DFT results

| Formula | Symmetry | System | Theory | Remark | Result |
|---|---|---|---|---|---|
| rutile-type nickelous fluoride | - | gallium dopant on a nickel site, 1 out of 8 | DFT (PBEsol) | doubtful | mean dopant–neighbour distance over the 6 closest atoms 1.923 angstrom |
| WMo3N4 | P-3m1 | bismuth dopant on a molybdenum site (site 1 of 2), doped with 16.7% bismuth | DFT (PBEsol) | - | mean dopant–neighbour distance over the 6 closest atoms 2.736 angstrom; relative change in volume per atom 10.48 % |
| Sr2ZrTiO6 | I4/m | antimony dopant on a zirconium site, 1 out of 4 | DFT (PBEsol) | doubtful | mean dopant–neighbour distance over the 6 closest atoms 2.013 angstrom |
| HfZr4N5 | R-3m | Sn substituting for Zr (site 1 of 2), 25% Sn | DFT (PBE) | - | mean dopant–neighbour distance over the 6 closest atoms 3.106 angstrom; relative change in volume per atom 16.30 % |
| Li6NiCl8 | Fm-3m | Zn substituting for Li, 16.7% Zn | DFT (PBE) | - | mean dopant–neighbour distance over the 6 closest atoms 2.678 angstrom; relative change in volume per atom 17.59 % |
| dipotassium monoxide (K2O) | P-3 | nitrogen dopant on an oxygen site (6-fold site), 1 out of 9 | DFT (PBE) | - | mean dopant–neighbour distance over the 6 closest atoms 3.118 angstrom; relative change in volume per atom 3.765 % |
| Pb2SeTe | P-1 | antimony dopant on a selenium site, 1 out of 8 | r2SCAN meta-GGA | - | mean dopant–neighbour distance over the 6 closest atoms 3.159 angstrom |
| Mg6ZnO7 | R-3m | chlorine dopant on an oxygen site (site 2 of 4), doped with 4.76% chlorine | DFT (PBE) | - | mean dopant–neighbour distance over the 6 closest atoms 2.590 angstrom; relative change in volume per atom 7.109 % |
| indium trifluoride (InF3) | R-3c | tin dopant on an indium site, 1 out of 8 | DFT (PBE) | doubtful | mean dopant–neighbour distance over the 6 closest atoms 2.098 angstrom |
| β-diantimony tritelluride | - | tin dopant on an antimony site (site 2 of 2), 1 out of 12 | DFT (PBEsol) | - | mean dopant–neighbour distance over the 6 closest atoms 3.112 angstrom; relative change in volume per atom 0.023 % |
| rock-salt AgCl | Fm-3m | Cs substituting for Ag, 1 in 16 | DFT (PBEsol) | - | mean dopant–neighbour distance over the 6 closest atoms 3.380 angstrom; relative change in volume per atom 9.565 % |
| AgCrSSe | R3m | antimony dopant on a selenium site, 1 out of 7 | DFT (PBE) | - | mean dopant–neighbour distance over the 6 closest atoms 2.799 angstrom; relative change in volume per atom 1.845 % |
| Sn4SeTe3 | C2/m | aluminum dopant on a tin site (next to 2 Se and 4 Te), doped with 6.25% aluminum | DFT (PBEsol) | - | mean dopant–neighbour distance over the 6 closest atoms 2.867 angstrom |
| Ge3SiO8 | Pmmm | antimony dopant on a germanium site (site 3 of 3), 1 out of 12 | r2SCAN meta-GGA | doubtful | mean dopant–neighbour distance over the 6 closest atoms 1.973 angstrom |
| Na2Ti2Sb2O | I4/mmm | magnesium dopant on a sodium site, doped with 10% magnesium | DFT (PBEsol) | doubtful: the result may have an error that comes from the set-up or the analysis | mean dopant–neighbour distance over the 6 closest atoms 2.864 angstrom |
| LiH | Fm-3m | Ni substituting for Li, 3.7% Ni | r2SCAN meta-GGA | - | mean dopant–neighbour distance over the 6 closest atoms 1.803 angstrom; relative change in volume per atom -1.383 % |
| YSc2AlN4 | P2/m | strontium dopant on a scandium site (site 2 of 2), 1 out of 8 | DFT (PBE) | - | mean dopant–neighbour distance over the 6 closest atoms 2.518 angstrom |
| MgZn3O4 | Pm-3m | P substituting for O (next to 2 Mg and 4 Zn), 1 in 16 | r2SCAN meta-GGA | - | mean dopant–neighbour distance over the 6 closest atoms 2.319 angstrom; relative change in volume per atom 5.294 % |
| Sr2TiNbO6 | P4/mmm | hafnium dopant on a titanium site, 1 out of 4 | r2SCAN meta-GGA | doubtful: the cell's symmetry or starting geometry may have kept it from a lower structure | mean dopant–neighbour distance over the 6 closest atoms 2.049 angstrom |
| AgLiTcCl6 | R3 | nickel dopant on a lithium site, 1 out of 4 | DFT (PBEsol) | - | mean dopant–neighbour distance over the 6 closest atoms 2.365 angstrom |